DFT results

formula  space group  system  functional  remark  result
NdB₃O₆  C2/c, monoclinic  neodymium self-interstitial  r²SCAN with HSE06 band edges  4f levels left out  transition level ε(0/−) measured down from the CBM 1.35 eV; transition level ε(−/2−) measured down from the CBM 0.99 eV
Ba₂CaWO₆  I4/m, tetragonal  missing oxygen atom, site 4e at 0 0 0.27  DD-RSH-CAM  further charges may be stable  transition level ε(+/0) measured down from the CBM 0.90 eV
ilmenite-type LiNbO3  R-3  Ho on Li's site  r²SCAN with HSE06 band edges  further charges may be stable; 4f levels left out  transition level ε(2+/0) measured down from the CBM 0.97 eV
Ca₂Al₂O₅  Fmmm, orthorhombic  aluminum antisite on the calcium site  r²SCAN with HSE06 band edges  further charges may be stable  transition level ε(−/2−) measured down from the CBM 0.01 eV
Ti₂O(PO₄)₂  P-1, triclinic  niobium-for-titanium substitution, site 2i at 0.28 0.77 0.15  r²SCAN with HSE06 band edges  further charges may be stable  transition level ε(+/0) measured down from the CBM 0.75 eV
Ba₂CaPd₃O₆  Fmmm, orthorhombic  hydrogen at an interstitial site  r²SCAN with HSE06 band edges  further charges may be stable  transition level ε(0/−) measured down from the CBM 0.74 eV
InNbO₄  P2/c, monoclinic  niobium antisite on the indium site  r²SCAN with HSE06 band edges  -  transition level ε(2+/+) measured down from the CBM 1.00 eV; transition level ε(+/0) measured down from the CBM 0.60 eV
RbZn2(HPO4)(PO4)  P-1  interstitial H  hybrid DFT (HSE06)  -  transition level ε(+/−) measured down from the CBM 2.23 eV